formula  symmetry  case  functional  remark  result
AB-type thermal ALD process (A = RhH(PF3)4, B = SiH2Cl2) for RhSi on Si-terminated RhSi(011) in the MnP structure (lattice constants b < a < c)  -  doses: 10 Pa for 2 s then 100 Pa for 10 s, with 5 s purges  a mean-field microkinetic model on r2SCAN+rVV10//rev-vdW-DF2 (worse than guessing on published processes)  this model missed its lab check; growth from the precursor alone may be false  bottom of the ALD process temperature window, scan of 50–400 °C 375 °C; T_max of the ALD window (temperature scan from 50 to 400 °C) 400 °C
rutile TiO2  P42/mnm, #136  Cr_Ti  DFT (r2SCAN)  -  no. of unpaired electrons for defect charge +2 0.0; no. of unpaired electrons for defect charge +1 1; no. of unpaired electrons for defect charge 0 2; no. of unpaired electrons for defect charge -1 3; Cr site-projected magnetic moment inside the PAW augmentation sphere, defect charge +1 1.09 Bohr magnetons; Cr site-projected magnetic moment inside the PAW augmentation sphere, defect charge 0 1.86 Bohr magnetons
randomly deposited and annealed nitrogen on BCC Mo(211) (surface density 8.2 atoms/nm²)  -  averaged over 2 configurations, surface cell area 146 Å²  DFT (r2SCAN)  -  mean Mo–N bond distance across the interface between added atoms and substrate 2.02 Å
CaAg  Cmcm, #63  -  DFT (PBEsol)  not checked against measurements  ballistic conductance per unit area across the (001) plane 0.658 ×10¹⁵ S/m²; ballistic conductance per unit area across the (100) plane 0.435 ×10¹⁵ S/m²; ballistic conductance per unit area across the (010) plane 0.483 ×10¹⁵ S/m²; ballistic conductance per unit area across the (110) plane 0.451 ×10¹⁵ S/m²; ballistic conductance per unit area across the (101) plane 0.598 ×10¹⁵ S/m²; ballistic conductance per unit area across the (011) plane 0.642 ×10¹⁵ S/m²
clean Co(0001) surface  -  reaction [C2H5O]* + MoO2Cl2 → Cl* + [C2H5O]MoO2Cl* at a full inhibitor layer of ethanol (bound by EtOH → C2H5O* + ½ H2; 5.4 per nm²), less one molecule per cell,, supercell area 1.47 nm², p_gas = 10 Pa  transition-state theory on r2SCAN+rVV10  not checked against measurements; a lower path may exist; from a constrained structure, not a true saddle; the reference layer relaxed to a lower form; the top may be a constrained point on the way into the layer; with estimated vibrations  log10 of the net rate per site in s⁻¹ at 250 °C, ignoring competing reactions -4.8; log10 of the net rate per site in s⁻¹ at 400 °C, ignoring competing reactions -0.7; log10 of the net rate per site in s⁻¹ at 550 °C, ignoring competing reactions 1.7
the gas-phase dissociative electron attachment e⁻ + AlMe2(OSiMe3) → AlMe2 + OSiMe3⁻  -  -  B2GP-PLYP-D3(BJ)//ωB97X-D3(BJ)  not checked against measurements  thermodynamic threshold energy at 0 K 2.98 eV
amorphous InGaZnO_x (In/Ga/Zn molar ratio 5/1/6)  -  O atom (neighbours Zn at 1.91 Å (which has 3 O), Zn at 1.98 Å (4 O), Zn at 1.98 Å (4 O), Zn at 2.07 Å (4 O); 3.52 Å from the defect) at an O vacancy (charge +1; the missing O was bonded to 1 In and 2 Zn; nearest metals Zn at 1.9 Å, Zn at 1.9 Å, In at 2.3 Å, Zn at 2.8 Å and Zn at 3.1 Å)  HSE06 on r2SCAN geometries  a learned potential made the glass; it may ionize in a larger cell; this form is never the stable one in HSE06  s contribution to the local spin moment in the PAW sphere 0.003 electrons; p-projected spin density integrated over the atomic PAW sphere 0.029 electrons
two-step thermal ALD recipe for Rh on Rh(111) (Rh(EtCp)(chd) → H2O2)  -  doses: 10 Pa for 2 s then 100 Pa for 10 s, with 5 s purges, chd: 1,3-cyclohexadiene  a mean-field microkinetic model on optB88-vdW//rev-vdW-DF2 (worse than guessing on published processes)  this model missed its lab check; depends on steps whose barriers are unknown; the model has no sink for the precursor's carbon, so any that stays limits growth; self-limited growth  net growth per cycle of rhodium at a deposition temperature of 200 °C 2.5 atoms/nm²; net growth per cycle of rhodium at a deposition temperature of 300 °C 2.6 atoms/nm²; net growth per cycle of rhodium at a deposition temperature of 400 °C 2.3 atoms/nm²
amorphous MoO3 with 4.1 OH/nm² (model of the native oxide on Mo)  -  reaction Ru(dmbd)(CO)3 → C9H9O3Ru* + H* (by C-H scission; Ru(dmbd)(CO)3 = tricarbonyl(2,3-dimethylbutadiene)ruthenium), supercell area 1.46 nm², p_gas = 10 Pa  transition-state theory on r2SCAN+rVV10  this method missed its lab check on sticking probabilities; an electron probably moves on adsorption; from a constrained structure, not a true saddle; one patch of a glass that a learned potential made; with estimated vibrations  log10 of the first-order pre-exponential factor for reaction of the adsorbed species in s⁻¹ at 250 °C 13.5; log10[k(250 °C)/s⁻¹] for the adsorbed precursor state reacting 0.3
decomposition of adsorbed Al(Me-amd)(CH3)2 to surface-bound Al(Me-amd)(CH3) and CH3 fragments over Al/Sc-terminated Al3Sc(111)  -  Me-amd: N,N'-dimethylacetamidinate  RPBE//rev-vdW-DF2  -  apparent activation energy relative to the gas-phase reactant 0.85 eV
gas-phase reaction MgH2 → MgH + H  -  -  ωB97M(2)//PBE0-D3(BJ)  not checked against measurements  DH_298 (bond dissociation enthalpy) 291.0 kJ/mol
outward diffusion of S at the Ir(111) surface  -  1.7 S atoms/nm², from its most stable site up to 2.15 Å deep to that on the surface  BEEF-vdW on rescaled rev-vdW-DF2 geometries  not checked against measurements; metastable, as a structure with a displaced host atom lies lower  overall energy barrier without zero-point correction 0.03 eV
Ta5Ni4P4  I4/m, #87  DFT-r2SCAN optimised crystal structure  HSE06 + Boltzmann transport with a constant mean free path  the same calculation in r2SCAN missed its lab check  apparent carrier conc. n_Hall at 295 K (from magnitude of avg. RH) 2.01 ×10²² cm⁻³; Hall mobility per nm of mean free path at 295 K 1.22 cm2/V·s
oxygen vacancy in amorphous In–Ga–O (In:Ga = 1:5)  -  N = 180 atoms, sample 3  DD-PBE0  a learned potential made the glass; not checked against measurements; corrected for the glass's own relaxation  Em (long-range, from the deepest site), q = +2 1.90 eV
gaseous PdOCl  -  name: chlorooxopalladium  binary-encounter-Bethe (BEB) theory on Hartree-Fock orbitals with an ωB97M-V threshold  not checked against measurements; its ionization threshold is unsure; Hartree-Fock's electronic state may differ from DFT's  total electron-impact ionization cross section at 12 eV 0.327 Å²; total electron-impact ionization cross section at 15 eV 1.38 Å²; total electron-impact ionization cross section at 20 eV 3.39 Å²; total electron-impact ionization cross section at 30 eV 6.15 Å²; total electron-impact ionization cross section at 50 eV 8.54 Å²; total electron-impact ionization cross section at 70 eV 9.15 Å²
isolated Ta atom on free-standing monolayer octahedral (1T) PtSe2 with one Pt site vacant  -  -  RPBE on r2SCAN+rVV10 geometries  the same calculation in r2SCAN+rVV10 missed its lab check; the atom pulls one of the sheet's from its place; a much deeper state that heals the lattice may be missing  binding energy at the most stable site, relative to the free atom (positive = bound) 10.83 eV